Computed values

| Formula | Symmetry | Theory | Remark | Energy of mixing from Cs2HfBr5I and Cs2HfCl5I in the I4mm structure [meV/atom] |
|---|---|---|---|---|
| Cs2HfBr2Cl3I | Fmm2 | DFT-LDA | doubtful: it includes the strain energy of another functional's geometry | 3.265 |